At the HSE06+D3(BJ) level, C30H32N2O2 [P-1, #2] (remark: doubtful: the cell isn't fully relaxed; without LO-TO splitting) shows a highest optical phonon frequency at Γ of 3239 cm^-1. According to r2SCAN+rVV10, C10HgMn2O10 [P-1, #2] (+4.5% biaxial strain in the (010) plane) has a lowest q = 0 optical phonon frequency ν_opt (minus sign if imaginary) of 43.23 cm^-1.